| Formula | Space group | Case | Theory | Remark | Result |
|---|---|---|---|---|---|
| LaInF6 | Fm-3m, cubic | substitutional O on the F site (O_F), 1 of 24 replaced | DFT-r2SCAN | - | total magnetic moment per cell 1 Bohr magnetons; max. atomic spin moment ms 0.898 Bohr magnetons |
| Ba2MgBi2 | Ibam | - | DFT-PBEsol | - | formation energy from the elements -0.85 eV atom⁻¹ |
| Nb3Co3GeSi2 | P-6, hexagonal | substitutional Ga on the Si site (Ga_Si) (next to 3 Co and 6 Nb), with 25% gallium | DFT-PBEsol | - | unit-cell parameter a 6.193 Å; c lattice constant 3.644 Å; ⟨dNN⟩ (dopant site, 9-fold coordination) 2.547 Å; ΔV/V (per-atom volumes) 0.914 % |
| Sc6Sn2O | Fm-3m, cubic | - | MACE-MPA-0 (machine-learned potential) | - | G_VRH 38.77 GPa; Hill-averaged Young's modulus 100.5 GPa; second-order elastic constant C11 116.2 GPa; second-order elastic constant C12 65.57 GPa; second-order elastic constant C44 51.56 GPa; isotropic Poisson ratio (VRH) 0.297 |
| Hf2S3Te | C2/m | sheet, 2 layers | rVV10 | - | DOS within ~0.2 eV of EF 0.102 states/eV per atom |
| Co4Pt3Pd | P4/mmm, tetragonal | substitutional Ga on the Co site (Ga_Co) (next to 4 Co, 4 Pd and 4 Pt), with 25% gallium | PBEsol+DMFT | - | largest local d moment surviving at long times in the paramagnet 1.729 Bohr magnetons; largest instantaneous d-shell magnetic moment 1.923 Bohr magnetons |
| KTlO | C2/m, monoclinic | (010) face, 3.6 Å thick | HSEsol | - | computed lowest direct bandgap 2.534 eV |
| CaCo2Si2N | I4/mmm, tetragonal | - | DFT-PBEsol | - | cell volume per atom 13.4 Å^3/atom |
| FePt6Cu | Fm-3m, cubic | neutral antisite Fe on the Cu sublattice (Fe_Cu), 32-atom supercell | DFT-r2SCAN | not the ground state | average outward displacement of the defect's nearest neighbors -0.007 Å; max. displacement of host atoms 0.007 Å |
| Ni11SbGe4S16 | I-4m2 | - | DFT (LDA) | - | DOS within ~0.4 eV of EF 0.728 states/eV per atom |
| NbWSiC3 | P3m1 | neutral Si-on-W antisite, 24-atom cell | DFT (LDA) | - | DOS within ~0.4 eV of EF 0.380 states/eV per atom |
| Hf2In4Ga | P4/mbm, tetragonal | - | OFR2 | - | DOS within ~0.4 eV of EF 0.478 states/eV per atom |
| Hf3PtS8 | - | neutral S vacancy (V_S) (site 1 of 4) in a sheet, 36-atom supercell | DFT-HSE06 | - | computed width of the largest electronic gap close to EF 0.831 eV; computed energy gap between occupied and unoccupied states 0.831 eV |
| Hf2Au2In | P42/mnm | - | DFT-r2SCAN | - | DOS within ~0.4 eV of EF 0.512 states/eV per atom |
| GaAl4N2P3 | I-4m2, tetragonal | substitutional Hg on the Al site (Hg_Al) (site 1 of 2), 1 of 20 replaced | DFT-r2SCAN | - | unit-cell parameter a 3.571 Å; c lattice constant 25.04 Å; ⟨dNN⟩ (dopant site, 2-fold coordination) 2.447 Å; ΔV/V (per-atom volumes) 1.328 % |
| Ca2LaTaO6 | R-3, rhombohedral | neutral O vacancy (V_O), 30-atom supercell, referenced to the pure elements | DFT-r2SCAN | - | energy of formation 6.88 eV |
| GeSi7 | Pmm2, orthorhombic | substitutional B on the Si site (B_Si) (site 2 of 5), 1 of 28 replaced | r²SCAN+rVV10 | - | computed width of the largest electronic gap close to EF 0.374 eV; computed energy gap between occupied and unoccupied states 0.000 eV |
| Ti4Fe2As3 | - | (010) film, about 11 Å thick ({10-10} on the underlying hexagonal axes), with Hf for the outermost Ti | optPBE-vdW | - | vacuum work function 4.04 eV |
| Y2MnSe4 | I4_1/amd, tetragonal | substitutional I on the Se site (I_Se), 1 of 16 replaced | DFT-r2SCAN | doubtful: the moment doesn't fit the electron count, so bands are partly filled on this k-mesh | total magnetic moment per cell 19.88 Bohr magnetons; max. atomic spin moment ms 4.496 Bohr magnetons |
| GaAl3BAs5 | Imm2 | (100) surface, 7.7 Å film | DFT-r2SCAN | doubtful: it includes the strain energy of another functional's geometry | surface energy σ 0.77 J/m^2 |
| Ga4SeS3 | C2/m | sheet, 1 layer | r²SCAN+D3(BJ)-ATM | - | energy of cleavage 0.22 J/m^2 |
| Y3Au2Ge4 | C2/m, monoclinic | (110) face, 8.0 Å thick | DFT-PBEsol | - | vacuum work function 3.64 eV |
| BaSrF2 | R-3m, rhombohedral | - | PET-MAD-S 1.6 (machine-learned potential) | - | G_VRH 19.63 GPa; Hill-averaged Young's modulus 49.74 GPa; second-order elastic constant C11 62.24 GPa; second-order elastic constant C12 20.38 GPa; second-order elastic constant C13 20.64 GPa; second-order elastic constant C33 73.06 GPa |
| cubic calcium metasilicate perovskite | - | substitutional Rh on the Ca site (Rh_Ca), 1 of 8 replaced | DFT-PBEsol | - | substitution energy 9.49 eV |
| RbMgIrCl6 | P312, trigonal | (11-20) face, 12.5 Å thick | DFT-HSE06 | - | E_vac − E_CBM 4.69 eV |
| Cs2MgCl4 | I4/mmm, tetragonal | (100) face, 5.1 Å thick | DFT-HSE06 | - | computed lowest direct bandgap 5.927 eV |
| Ag3Al7 | C2/m, monoclinic | (110) face, 11.5 Å thick | DFT-PBEsol | - | surface energy σ 1.02 J/m^2 |
| YbAu2 | I4/mmm, tetragonal | (110) face, 10.3 Å thick | DFT-HSE06 | doubtful: it includes the strain energy of another functional's geometry | surface energy σ 0.58 J/m^2 |
| Pd3Te4 | C2/m | I substituting for Te (4-fold site), 1 in 16 | DFT-r2SCAN | - | substitution energy 0.24 eV |
| RuCu3Al6 | P3m1, trigonal | substitutional Si on the Al site (Si_Al) (site 3 of 6), 1 of 24 replaced | DFT-PBEsol | - | DOS within ~0.4 eV of EF 0.210 states/eV per atom |
| Co5InAl4 | P4/mmm, tetragonal | (101) face, 11.1 Å thick | DFT-r2SCAN | - | DOS within ~0.2 eV of EF 0.358 states/eV per atom; spin polarization ratio near the Fermi energy 11.12 %; max. atomic spin moment ms 1.935 Bohr magnetons |
| Pt4NiCuAl9 | P1, triclinic | neutral Pt vacancy (V_Pt) (site 4 of 4), 45-atom supercell, referenced to the pure elements | DFT-r2SCAN | - | energy of formation 3.76 eV |